Relaxed structures from a DFT study of interstitial Ti at the Lomer edge dislocation in Ge (Fd-3m)

They can include metastable forms and reference structures, such as a clean host or a free molecule. Learned potentials proposed many of the starting structures, and made any amorphous part.

The defect in the dipole's cell (Ge560Ti, charge -1, net moment 1 μB), relaxed in r2SCAN:
561
Lattice="19.962 -20.1924 -2.0262 19.9653 20.1924 1.9898 0 0 16.0607" pbc="T T T"
Ge 30.488 -4.883 -0.102
Ge 34.832 -4.937 -0.062
Ge 37.592 -0.655 -0.06
Ge 20.082 -18.017 -0.025
Ge 22.177 -16.578 -0.024
Ge 18.224 -16.503 -0.019
Ge 20.493 -12.258 -0.022
Ge 24.496 -12.267 -0.022
Ge 16.583 -12.211 -0.022
Ge 12.654 -12.094 -0.02
Ge 14.655 -10.768 -0.019
Ge 18.554 -10.792 -0.02
Ge 22.496 -10.811 -0.021
Ge 26.557 -10.845 -0.02
Ge 8.645 -6.777 -0.013
Ge 12.632 -6.775 -0.017
Ge 16.501 -6.612 -0.018
Ge 20.364 -6.494 -0.022
Ge 24.383 -6.458 -0.027
Ge 28.456 -6.375 -0.018
Ge 32.63 -6.303 0.006
Ge 10.638 -5.475 -0.013
Ge 6.785 -5.266 -0.012
Ge 14.493 -5.266 -0.015
Ge 18.328 -5.055 -0.017
Ge 22.292 -5.031 -0.018
Ge 26.325 -4.945 -0.024
Ge 9.402 -1.31 -0.013
Ge 11.89 -1.311 -0.013
Ge 5.665 -0.815 -0.008
Ge 15.633 -0.814 -0.016
Ge 1.663 -0.73 -0.013
Ge 19.652 -0.736 -0.016
Ge 23.675 -0.677 -0.016
Ge 27.715 -0.558 -0.023
Ge 31.301 -2.234 0.638
Ge 33.448 -1.744 1.766
Ge 35.136 -3.485 1.932
Ge 37.266 -2.087 1.95
Ge 19.714 -19.428 1.98
Ge 18.381 -15.103 1.989
Ge 22.345 -15.147 1.985
Ge 20.411 -13.678 1.988
Ge 24.428 -13.73 1.987
Ge 16.519 -13.581 1.986
Ge 10.639 -9.433 1.992
Ge 14.652 -9.428 1.989
Ge 18.547 -9.398 1.989
Ge 22.486 -9.362 1.987
Ge 26.543 -9.353 1.997
Ge 30.593 -9.325 1.99
Ge 8.628 -8.107 1.995
Ge 12.648 -8.105 1.992
Ge 16.574 -7.981 1.991
Ge 20.47 -7.916 1.99
Ge 24.479 -7.913 1.991
Ge 28.542 -7.841 2.012
Ge 10.639 -4.174 1.995
Ge 6.879 -3.906 1.996
Ge 14.401 -3.906 1.994
Ge 18.118 -3.639 1.991
Ge 22.04 -3.604 1.992
Ge 26.006 -3.525 2.002
Ge 8.873 -2.596 1.995
Ge 12.406 -2.599 1.996
Ge 5.216 -2.213 1.999
Ge 16.062 -2.213 1.993
Ge 19.975 -2.148 1.993
Ge 23.912 -2.106 1.994
Ge 27.887 -2.015 2.004
Ge 8.287 1.98 2.001
Ge 13.008 1.98 1.996
Ge 4.129 2.124 2.003
Ge 17.17 2.122 1.993
Ge 21.187 2.165 1.992
Ge 25.125 2.234 2.004
Ge 36.14 2.288 1.97
Ge 28.853 2.572 1.96
Ge 32.395 2.597 1.957
Ge 10.646 3.253 2.001
Ge 6.318 3.508 2.002
Ge 14.977 3.507 1.997
Ge 19.087 3.61 1.994
Ge 23.063 3.655 1.999
Ge 26.842 3.881 1.977
Ge 34.398 3.908 1.963
Ge 30.614 4.162 1.966
Ge 8.618 7.839 2.004
Ge 12.667 7.843 2.002
Ge 16.749 7.931 1.997
Ge 20.761 7.926 1.989
Ge 24.669 7.972 1.981
Ge 28.596 8.095 1.977
Ge 10.639 9.349 2.004
Ge 14.682 9.358 2
Ge 18.753 9.378 1.99
Ge 22.698 9.396 1.982
Ge 26.592 9.42 1.98
Ge 30.606 9.422 1.974
Ge 24.74 13.581 1.979
Ge 16.832 13.749 1.978
Ge 20.87 13.701 1.982
Ge 22.911 15.138 1.981
Ge 18.938 15.168 1.979
Ge 29.9 -3.532 2.069
Ge 33.47 -0.517 3.919
Ge 20.064 -18.024 3.99
Ge 22.164 -16.582 3.991
Ge 18.192 -16.53 3.986
Ge 20.494 -12.255 3.994
Ge 24.494 -12.268 3.997
Ge 16.581 -12.21 3.993
Ge 12.651 -12.094 3.995
Ge 14.653 -10.768 3.996
Ge 18.552 -10.791 3.996
Ge 22.497 -10.808 3.997
Ge 26.556 -10.847 4.006
Ge 8.643 -6.777 4.004
Ge 12.631 -6.775 4
Ge 16.501 -6.612 4
Ge 20.364 -6.493 4
Ge 24.38 -6.461 4.01
Ge 28.477 -6.354 4.046
Ge 32.635 -6.274 3.973
Ge 10.636 -5.475 4.002
Ge 6.782 -5.266 4.004
Ge 14.492 -5.266 4.001
Ge 18.328 -5.055 3.999
Ge 22.293 -5.03 4.001
Ge 26.33 -4.962 4.012
Ge 34.82 -4.917 3.956
Ge 9.397 -1.31 4.004
Ge 11.886 -1.309 4.003
Ge 5.651 -0.816 4.009
Ge 15.634 -0.814 4.002
Ge 1.631 -0.735 4.007
Ge 19.656 -0.738 4.004
Ge 23.68 -0.685 4.008
Ge 37.535 -0.676 3.968
Ge 27.767 -0.564 4.016
Ge 7.873 0.563 4.008
Ge 13.412 0.563 4.003
Ge 3.78 0.705 4.009
Ge 17.507 0.704 4.002
Ge 21.538 0.758 4.003
Ge 25.562 0.829 4.008
Ge 35.674 0.859 3.959
Ge 29.363 1.268 3.96
Ge 31.869 1.296 3.955
Ge 10.646 4.789 4.01
Ge 6.443 4.969 4.011
Ge 14.848 4.969 4.006
Ge 18.911 5.044 4.002
Ge 22.887 5.066 4.003
Ge 26.753 5.249 3.983
Ge 34.473 5.265 3.973
Ge 30.61 5.462 3.976
Ge 8.595 6.322 4.012
Ge 12.693 6.324 4.009
Ge 16.822 6.464 4.005
Ge 20.852 6.502 4
Ge 24.74 6.599 3.988
Ge 28.613 6.762 3.984
Ge 32.604 6.767 3.977
Ge 18.753 10.832 3.996
Ge 22.697 10.791 3.99
Ge 26.592 10.761 3.987
Ge 14.686 10.858 4.012
Ge 24.669 12.21 3.987
Ge 16.755 12.287 3.992
Ge 20.77 12.275 3.99
Ge 12.669 12.364 4.017
Ge 19.183 16.602 3.983
Ge 23.119 16.554 3.99
Ge 21.263 18.052 3.984
Ge 30.492 -4.829 4.087
Ge 32.996 -1.952 5.934
Ge 19.696 -19.435 5.995
Ge 18.372 -15.11 5.987
Ge 22.34 -15.149 5.998
Ge 20.405 -13.682 5.996
Ge 24.425 -13.733 6.003
Ge 16.513 -13.583 5.998
Ge 10.638 -9.434 6.008
Ge 14.65 -9.429 6.004
Ge 18.546 -9.398 6.005
Ge 22.487 -9.362 6.007
Ge 26.543 -9.356 6.025
Ge 30.599 -9.315 6.005
Ge 8.627 -8.108 6.011
Ge 12.647 -8.106 6.007
Ge 16.573 -7.982 6.007
Ge 20.471 -7.918 6.008
Ge 24.479 -7.919 6.016
Ge 28.541 -7.846 6.044
Ge 10.64 -4.173 6.01
Ge 6.87 -3.905 6.012
Ge 14.412 -3.904 6.009
Ge 18.155 -3.637 6.007
Ge 22.13 -3.596 6.01
Ge 26.234 -3.494 6.017
Ge 34.962 -3.48 5.978
Ge 30.584 -3.221 6.035
Ge 8.87 -2.597 6.011
Ge 12.412 -2.598 6.011
Ge 5.198 -2.215 6.015
Ge 16.084 -2.213 6.008
Ge 20.028 -2.148 6.01
Ge 24.041 -2.104 6.014
Ge 37.163 -2.097 5.973
Ge 28.203 -1.968 6.027
Ge 8.281 1.979 6.017
Ge 13.008 1.98 6.012
Ge 4.119 2.122 6.018
Ge 17.171 2.122 6.01
Ge 21.188 2.164 6.011
Ge 25.138 2.221 6.016
Ge 36.091 2.242 5.97
Ge 28.838 2.565 5.975
Ge 32.383 2.58 5.974
Ge 10.644 3.252 6.016
Ge 6.311 3.506 6.017
Ge 14.977 3.506 6.013
Ge 19.087 3.61 6.01
Ge 23.069 3.646 6.01
Ge 26.838 3.885 5.99
Ge 34.382 3.898 5.976
Ge 30.605 4.151 5.977
Ge 8.617 7.839 6.023
Ge 12.667 7.844 6.018
Ge 16.75 7.93 6.014
Ge 20.759 7.929 6.005
Ge 24.67 7.971 5.996
Ge 28.595 8.094 5.991
Ge 10.639 9.351 6.024
Ge 14.684 9.357 6.018
Ge 18.752 9.381 6.005
Ge 22.698 9.395 5.998
Ge 26.592 9.42 5.994
Ge 30.604 9.423 5.989
Ge 24.738 13.58 5.996
Ge 20.865 13.703 5.999
Ge 16.825 13.76 5.995
Ge 22.907 15.137 5.996
Ge 18.931 15.171 5.992
Ge 20.064 -18.024 7.999
Ge 22.164 -16.584 8.002
Ge 18.199 -16.522 7.986
Ge 20.497 -12.252 8
Ge 24.495 -12.27 8.014
Ge 16.579 -12.211 8.006
Ge 12.648 -12.099 8.008
Ge 26.556 -10.851 8.025
Ge 14.65 -10.771 8.01
Ge 18.551 -10.793 8.01
Ge 22.499 -10.809 8.01
Ge 8.645 -6.776 8.018
Ge 12.636 -6.774 8.015
Ge 16.51 -6.61 8.014
Ge 20.382 -6.488 8.013
Ge 24.417 -6.445 8.019
Ge 28.551 -6.294 8.033
Ge 32.658 -6.285 8.018
Ge 10.639 -5.474 8.018
Ge 6.782 -5.267 8.019
Ge 14.499 -5.266 8.016
Ge 18.342 -5.055 8.014
Ge 22.321 -5.029 8.018
Ge 26.386 -4.948 8.029
Ge 34.822 -4.938 7.995
Ge 9.397 -1.309 8.018
Ge 11.888 -1.309 8.018
Ge 5.644 -0.818 8.023
Ge 15.642 -0.816 8.016
Ge 1.617 -0.738 8.021
Ge 19.671 -0.74 8.018
Ge 23.71 -0.689 8.023
Ge 37.507 -0.683 7.984
Ge 27.817 -0.559 8.041
Ge 33.4 -0.551 7.965
Ge 7.87 0.561 8.023
Ge 13.416 0.562 8.018
Ge 3.771 0.702 8.024
Ge 17.516 0.702 8.016
Ge 21.555 0.754 8.017
Ge 25.589 0.824 8.023
Ge 35.634 0.837 7.968
Ge 29.364 1.299 7.999
Ge 31.86 1.308 7.993
Ge 10.646 4.789 8.024
Ge 6.441 4.968 8.026
Ge 14.849 4.97 8.021
Ge 18.911 5.043 8.017
Ge 22.889 5.064 8.013
Ge 26.751 5.247 8.001
Ge 34.468 5.262 7.984
Ge 30.605 5.456 7.988
Ge 8.594 6.321 8.029
Ge 12.694 6.324 8.025
Ge 16.824 6.463 8.02
Ge 20.853 6.5 8.012
Ge 24.74 6.598 8.003
Ge 28.611 6.76 7.996
Ge 32.599 6.763 7.988
Ge 18.75 10.835 8.01
Ge 22.697 10.79 8.006
Ge 26.592 10.759 8.003
Ge 14.675 10.874 8.019
Ge 24.669 12.209 8.003
Ge 16.752 12.293 8.007
Ge 20.769 12.274 8.006
Ge 12.66 12.403 8.022
Ge 19.113 16.602 8.003
Ge 23.091 16.555 8.005
Ge 21.218 18.046 8.003
Ge 30.607 -4.743 8.067
Ge 19.716 -19.428 10.008
Ge 22.343 -15.151 10.009
Ge 18.391 -15.088 9.981
Ge 20.417 -13.671 10
Ge 24.425 -13.74 10.013
Ge 16.517 -13.58 10.012
Ge 10.641 -9.434 10.022
Ge 14.654 -9.429 10.017
Ge 18.553 -9.398 10.017
Ge 22.497 -9.358 10.018
Ge 26.567 -9.333 10.024
Ge 30.609 -9.312 10.023
Ge 8.63 -8.108 10.025
Ge 12.65 -8.106 10.021
Ge 16.578 -7.982 10.019
Ge 20.479 -7.916 10.02
Ge 24.495 -7.909 10.027
Ge 28.576 -7.809 10.043
Ge 10.642 -4.173 10.025
Ge 6.872 -3.905 10.026
Ge 14.415 -3.904 10.024
Ge 18.161 -3.637 10.022
Ge 22.142 -3.594 10.025
Ge 26.261 -3.488 10.039
Ge 34.962 -3.481 10.006
Ge 8.871 -2.597 10.026
Ge 12.414 -2.599 10.025
Ge 5.199 -2.215 10.03
Ge 16.088 -2.215 10.023
Ge 20.035 -2.15 10.024
Ge 24.057 -2.107 10.031
Ge 37.162 -2.099 9.993
Ge 33.001 -1.946 9.998
Ge 8.283 1.979 10.03
Ge 13.01 1.979 10.025
Ge 4.119 2.122 10.03
Ge 17.174 2.121 10.023
Ge 21.192 2.163 10.023
Ge 25.139 2.226 10.023
Ge 36.101 2.255 9.958
Ge 28.843 2.581 10.015
Ge 32.384 2.595 10.004
Ge 10.646 3.251 10.03
Ge 6.313 3.504 10.03
Ge 14.979 3.505 10.027
Ge 19.09 3.609 10.024
Ge 23.071 3.648 10.02
Ge 26.839 3.889 10.014
Ge 34.386 3.904 9.993
Ge 30.608 4.165 10.003
Ge 8.622 7.842 10.036
Ge 12.669 7.845 10.032
Ge 16.747 7.935 10.024
Ge 20.76 7.927 10.018
Ge 24.671 7.967 10.014
Ge 28.595 8.089 10.007
Ge 10.645 9.357 10.04
Ge 14.682 9.365 10.027
Ge 18.752 9.381 10.019
Ge 22.699 9.393 10.013
Ge 26.593 9.416 10.01
Ge 30.603 9.42 10.004
Ge 24.738 13.581 10.01
Ge 20.864 13.704 10.014
Ge 16.83 13.754 10.018
Ge 22.904 15.137 10.012
Ge 18.926 15.168 10.013
Ge 30.618 -3.25 10.127
Ge 28.232 -1.963 10.061
Ge 20.085 -18.014 12.012
Ge 22.179 -16.579 12.018
Ge 18.247 -16.478 11.984
Ge 20.493 -12.26 12.018
Ge 24.494 -12.273 12.016
Ge 16.583 -12.211 12.02
Ge 12.653 -12.094 12.025
Ge 26.555 -10.854 12.017
Ge 14.655 -10.769 12.024
Ge 18.554 -10.793 12.023
Ge 22.496 -10.814 12.02
Ge 8.647 -6.777 12.033
Ge 12.637 -6.775 12.029
Ge 16.51 -6.611 12.028
Ge 20.383 -6.489 12.027
Ge 24.423 -6.44 12.033
Ge 28.576 -6.284 12.046
Ge 32.645 -6.283 12.03
Ge 10.641 -5.475 12.033
Ge 6.785 -5.267 12.033
Ge 14.5 -5.267 12.03
Ge 18.342 -5.056 12.029
Ge 22.321 -5.029 12.033
Ge 34.826 -4.935 12.023
Ge 9.4 -1.309 12.033
Ge 11.89 -1.31 12.033
Ge 5.652 -0.816 12.037
Ge 15.641 -0.816 12.03
Ge 1.632 -0.734 12.034
Ge 19.667 -0.739 12.03
Ge 23.703 -0.683 12.034
Ge 37.535 -0.672 11.993
Ge 33.515 -0.502 11.977
Ge 7.876 0.562 12.037
Ge 13.416 0.562 12.032
Ge 3.782 0.704 12.037
Ge 17.514 0.703 12.03
Ge 21.551 0.754 12.03
Ge 25.576 0.838 12.03
Ge 35.694 0.882 11.959
Ge 29.37 1.275 12.018
Ge 31.883 1.292 12.009
Ge 10.648 4.788 12.037
Ge 6.445 4.968 12.037
Ge 14.849 4.97 12.034
Ge 18.91 5.045 12.029
Ge 22.889 5.062 12.028
Ge 26.753 5.244 12.027
Ge 34.47 5.268 12
Ge 30.606 5.46 12.015
Ge 8.598 6.321 12.04
Ge 12.695 6.324 12.038
Ge 16.821 6.467 12.032
Ge 20.854 6.499 12.026
Ge 24.741 6.595 12.024
Ge 28.61 6.76 12.017
Ge 32.6 6.766 12.008
Ge 18.754 10.832 12.027
Ge 22.698 10.791 12.019
Ge 26.593 10.759 12.016
Ge 14.685 10.865 12.037
Ge 24.671 12.209 12.017
Ge 16.757 12.288 12.029
Ge 20.771 12.274 12.021
Ge 19.114 16.602 12.021
Ge 23.092 16.555 12.02
Ge 21.219 18.046 12.019
Ge 26.395 -4.943 12.053
Ge 27.771 -0.55 12.068
Ge 12.679 12.386 12.053
Ge 30.62 -4.744 12.239
Ge 36.176 2.325 13.929
Ge 19.754 -19.422 14.022
Ge 18.382 -15.103 14.022
Ge 22.347 -15.146 14.027
Ge 20.411 -13.678 14.028
Ge 24.43 -13.731 14.029
Ge 16.521 -13.579 14.029
Ge 10.64 -9.434 14.037
Ge 14.652 -9.43 14.033
Ge 18.547 -9.401 14.032
Ge 22.485 -9.367 14.028
Ge 26.54 -9.36 14.021
Ge 30.599 -9.317 14.035
Ge 8.629 -8.108 14.04
Ge 12.649 -8.106 14.036
Ge 16.574 -7.983 14.034
Ge 20.47 -7.92 14.032
Ge 24.478 -7.921 14.029
Ge 28.537 -7.851 14.019
Ge 10.645 -4.173 14.04
Ge 6.878 -3.905 14.041
Ge 14.414 -3.905 14.038
Ge 18.15 -3.637 14.035
Ge 22.116 -3.592 14.038
Ge 26.213 -3.451 14.043
Ge 35.044 -3.441 14.01
Ge 8.876 -2.597 14.04
Ge 12.415 -2.599 14.04
Ge 5.212 -2.213 14.045
Ge 16.082 -2.213 14.038
Ge 20.019 -2.147 14.039
Ge 24.021 -2.104 14.043
Ge 37.227 -2.091 14.006
Ge 33.161 -1.852 14.007
Ge 8.289 1.98 14.044
Ge 13.009 1.98 14.04
Ge 4.133 2.125 14.044
Ge 17.171 2.123 14.037
Ge 21.188 2.166 14.035
Ge 25.133 2.225 14.044
Ge 28.858 2.553 14.039
Ge 32.391 2.594 14.015
Ge 10.648 3.252 14.044
Ge 6.32 3.507 14.044
Ge 14.978 3.507 14.041
Ge 19.087 3.611 14.037
Ge 23.07 3.648 14.037
Ge 26.85 3.872 14.035
Ge 34.397 3.905 14.006
Ge 30.61 4.156 14.025
Ge 8.621 7.84 14.048
Ge 12.668 7.843 14.046
Ge 16.748 7.933 14.041
Ge 20.762 7.925 14.033
Ge 24.669 7.972 14.028
Ge 28.595 8.095 14.022
Ge 14.682 9.361 14.045
Ge 18.754 9.377 14.033
Ge 22.698 9.395 14.027
Ge 26.592 9.419 14.025
Ge 30.605 9.422 14.02
Ge 24.741 13.581 14.024
Ge 20.869 13.703 14.028
Ge 16.832 13.757 14.036
Ge 22.909 15.136 14.027
Ge 18.934 15.167 14.03
Ge 28.192 -1.961 14.068
Ge 10.643 9.353 14.053
Ti 30.711 -2.945 14.226
Ge 33.785 -0.329 15.875
Ge 13.412 0.564 16.047
Ge 17.505 0.705 16.045
Ge 21.535 0.758 16.043
Ge 35.854 1.01 15.951
Ge 29.384 1.226 16.045
Ge 31.929 1.266 16.022
Ge 14.849 4.969 16.05
Ge 18.911 5.044 16.045
Ge 22.89 5.063 16.044
Ge 26.753 5.249 16.033
Ge 34.478 5.266 16.015
Ge 30.611 5.468 16.025
Ge 16.822 6.464 16.048
Ge 20.854 6.499 16.043
Ge 24.74 6.599 16.035
Ge 28.611 6.764 16.031
Ge 32.607 6.768 16.022
Ge 18.757 10.828 16.04
Ge 22.699 10.791 16.034
Ge 26.593 10.76 16.032
Ge 24.671 12.209 16.032
Ge 16.759 12.28 16.038
Ge 20.772 12.273 16.035
Ge 19.157 16.604 16.035
Ge 23.111 16.555 16.035
Ge 21.249 18.05 16.033
Ge 7.883 0.564 16.052
Ge 3.8 0.708 16.052
Ge 25.551 0.846 16.068
Ge 10.647 4.789 16.053
Ge 6.445 4.969 16.054
Ge 8.596 6.322 16.055
Ge 12.694 6.324 16.054
Ge 14.68 10.865 16.056
Ge 12.671 12.387 16.064
